Computed values

1. cubic AgCuSb (space group F-43m): r2SCAN volume 19.5 Å³/atom